At the transition-state theory on HSE06-D3(BJ)//r2SCAN+rVV10 (no better than guessing on published processes) level, the initial uptake of (tert-butyl)phosphine with no inhibitor on bare Si(100), with buckled dimers (p(2×2)) versus amorphous Si2N2O with 1.7 NH2, 3.4 OH and 3.4 NH per nm² (partial pressure of the precursor: 10 Pa) (remark: r2SCAN+rVV10 missed its lab check on sticking probabilities; first steps on ideal surfaces, not a film's selectivity; one patch of a glass that a learned potential made; the slab has a lower form; this approach missed its lab check on selectivity; uptake on bare Si may be too low) shows a base-10 logarithm of the relative uptake rate on bare silicon versus Si₂N₂O at 400 °C of 14.0.